Simulation summary

r2SCAN predicts that LiSrGaN2 (space group C2/m) has a density of 4.93 g/cm³, an energy above competing phases of -13 meV/atom and a cohesive energy of 3.91 eV/atom. In the lab, LiSrGaN2 (monoclinic) shows a density of 4.914 g/cm³ (173 K, calculated from X-ray cell).